DFT results

* AgCu3O2 (0001) [R-3m, No. 166], 9.4 Å thin film: GGA-PBE surface energy σ 0.18 J/m2
* InAlAsSb (11-20) [R3m, No. 160], 8.8 Å thin film: PET-OMat-S (machine-learned potential) surface energy σ 0.48 J/m2
* HfTiGeSi3 (100) [C2, No. 5], 6.5 Å thin film: GGA-PBE surface energy σ 1.67 J/m2
* TiNbO4 (010) [Cmmm, No. 65], 13.5 Å thin film: MACE-MPA-0 (machine-learned potential) surface energy σ 0.43 J/m2
* HfTiO4 (010) [Pc, No. 7], 9.9 Å thin film: GGA-PBEsol surface energy σ 1.53 J/m2
* Mn2Fe3 (001) [Immm, No. 71], 18.8 Å thin film: GGA-PBE (remark: doubtful) surface energy σ 2.93 J/m2
* Al2O3 (010) [Pnnm, No. 58], 19.4 Å thin film: r²SCAN (remark: doubtful: it includes the strain energy of another functional's geometry) surface energy σ 1.83 J/m2; vs observed: Al2O3 (phase not stated): mean surface energy 0.905 J/m² (polycrystal)
* L10 NiCu (110) [P4/mmm, No. 123], 10.5 Å thin film: LDA (remark: doubtful: it includes the strain energy of another functional's geometry) surface energy σ 2.53 J/m2
* β-tin Si (001) [I41/amd, No. 141], 4.0 Å thin film: LDA surface energy σ 1.06 J/m2; vs observed: Si (Fd-3m): surface energy 1.23 J/m² ({111} implied)
* InAlAsP (11-20) [P3m1, No. 156], 6.2 Å thin film: PET-OMat-S (machine-learned potential) surface energy σ 0.59 J/m2
* In2GaAs3 (100) [I-4m2, No. 119], 6.3 Å thin film: GGA-PBEsol surface energy σ 0.62 J/m2
* TlInS2-II [R-3m], (11-20) surface, 3.8 Å film: GGA-PBEsol surface energy σ 0.23 J/m2
* RhAuPb4 (100) [I422, No. 97], 10.7 Å thin film: PET-OMAD-S (machine-learned potential) surface energy σ 0.45 J/m2
* chalcopyrite ZnSiP2 [I-42d], (110) surface, 3.8 Å film: LDA (remark: doubtful: it includes the strain energy of another functional's geometry) surface energy σ 0.90 J/m2
* ferroelectric LiTaO3 (11-20) [R3c, No. 161], 5.1 Å thin film: GGA-PBE (remark: doubtful: it includes the strain energy of another functional's geometry) surface energy σ 0.95 J/m2
* Ga-I (010), 7.7 Å thin film: LDA (remark: doubtful: it includes the strain energy of another functional's geometry) surface energy σ 1.02 J/m2; vs observed: Ga (Cmce): mean surface energy 0.77 J/m² (293 K)